| Crystal | System | Theory | Remark | log10 of the unblocked reaction probability per gas-surface encounter at 300 °C (no blocking by the layer) |
|---|---|---|---|---|
| the reaction MoCl4* → MoCl3* + Cl* on Mo(110) precovered with 8.0 Cl per nm² | 1.12 nm² cell | harmonic transition-state theory on RPBE//rev-vdW-DF2 | the barrier may be far too high, as the path may not begin at the reactant's lowest pose; any barrier to entering the layer is left out; may be too fast, as any rise to the separated fragments isn't counted | -31.2 |